DFT results

* Hf4ZrNbN6 (P3m1, #156), neutral v_Hf defect (site 4 of 4), 36-atom supercell, referenced to the pure elements: PET-OMAD-S (machine-learned potential) formation enthalpy 2.53 eV